[r²SCAN+rVV10] single Al atom on freestanding 1H-WS2 monolayer with two adjacent S vacancies in the top S layer, adsorption geometry, approach from the underside (remark: this method missed its lab check): signed height from the midplane of the layer, positive above = -3.34 angstrom